When WSe₂ (tungsten diselenide) (P6₃/mmc) is calculated with PBE, the formation energy is -0.6 eV per atom. In the lab, it shows a formation enthalpy of -185.3 kJ/mol (298 K).

We ran r2SCAN on Ca₂C₃ (C2/m) and found that its formation energy is -0.3 eV per atom.

We ran r2SCAN on HfIrSe₄ (P2/m) and found that its formation energy is -0.9 eV per atom.

We ran r2SCAN on Ni₇Rh₄H₄ (I4/mmm) and found that its formation energy is 0.0 eV per atom.